DFT results

Within LDA, CdNi$_{2}$Ga (P4/mmm, No. 123) (same cell size and shape as MgNi$_{2}$Ga) is found to have a N(E) within ~0.2 eV of E$_{F}$ of 0.524 states/eV per atom and an average Fermi velocity of 5.582 10⁵ m/s.
Mn4S3Se (Cm) was studied in HSE06 (remark: not the ground state), where its calculated band gap equals 1.87 eV.
In$_{5}$AlN$_{3}$P$_{3}$ (P3m1, No. 156) was studied in r2SCAN+SOC, where its volume per atom equals 19.4 Å³/atom.
Within SG4, RbAgSe (P4/nmm, No. 129) is found to have an electron effective mass m* of 0.12 m₀.
SrMg$_{2}$Pb$_{2}$ (I4/mmm, No. 139) was studied in HSE06, where its ΔE$_{f}$ equals -0.26 eV per atom.
Within LDA+U, Co$_{4}$P$_{4}$SeS$_{3}$ (R3, No. 146) is found to have an electron effective mass m* of 2.57 m₀.
NaAgS (Cmme, No. 67) was studied in PBEsol, where its electron effective mass m* equals 0.37 m₀.
CoPtGe (F$\bar{4}$3m, No. 216) (same cell size and shape as RhPtGe) was studied in optB86b-vdW, where its N(E) within ~0.2 eV of E$_{F}$ equals 0.692 states/eV per atom, its average Fermi velocity equals 4.326 10⁵ m/s and its largest on-site spin moment equals 0.000 μ_B.
Zr$_{3}$RhAl$_{3}$Sn$_{2}$ (P$\bar{6}$2m, No. 189) was studied in PET-OMat-S (machine-learned potential), where its single-crystal elastic constant C44 equals 66.56 GPa, its Poisson's ratio ν$_{H}$ in the Hill approximation equals 0.301, its longitudinal acoustic velocity (polycrystalline average) equals 5.063 km/s, its shear sound speed (polycrystalline) equals 2.702 km/s and its Θ$_{D}$ (elastic) equals 333.1 K.
Ca2ScRuO6 (Fm-3m) was studied in HSEsol (remark: not the ground state), where its calculated band gap equals 1.64 eV.
Within r²SCAN, W2GaC (P63/mmc) (at 3 GPa) is found to have a lattice parameter a of 3.041 Å, a c of 13.05 Å, a calculated density of 14.27 g/cm³, a mean nearest-neighbor separation of 2.267 Å, a shortest center-to-vertex distance in the C coordination polyhedron of 2.114 Å and a maximum first-shell C–neighbour separation r$_{max}$ of 2.114 Å.
CdZn3SeTe2S (Pm) was studied in PBEsol, where its ΔE$_{f}$ equals -0.51 eV per atom.